Simulation summary

According to DFT-PBEsol, In5Zn [Pmma] has an incompressibility of 45 GPa.
At the SevenNet-0 (machine-learned potential) level, CuLa3S7Sn [P6_3] shows an incompressibility of 48 GPa.
According to MACE-MPA-0 (machine-learned potential), Mg2O6SnZr [R3] has an incompressibility of 156 GPa.
At the DFT-HSE06 level, Pd5Ru4 [I4/mmm] shows an incompressibility of 237 GPa.
At the PET-OMAD-S (machine-learned potential) level, ordered Sc0.4In0.4Al0.2N [R3m] shows an incompressibility of 192 GPa.
At the PET-OMat-S (machine-learned potential) level, GeHf3Si2V3 [P-62m] shows an incompressibility of 144 GPa.
At the PET-OMAD-S (machine-learned potential) level, Al6N5Sb [R3] shows an incompressibility of 144 GPa.
At the PET-OMat-S (machine-learned potential) level, RuZn7 [Fm-3m] shows an incompressibility of 100 GPa.
According to PET-OMat-S (machine-learned potential), AsInSn [I4mm] has an incompressibility of 28 GPa.
At the DFT-r2SCAN level, HfSe2 [Pca2_1] shows an incompressibility of 86 GPa.
At the PET-OMat-S (machine-learned potential) level, Ge3Zn2 [C2/m] shows an incompressibility of 61 GPa.
At the DFT-HSE06 level, Ti5IrGa2 [I4/mmm] shows an incompressibility of 156 GPa.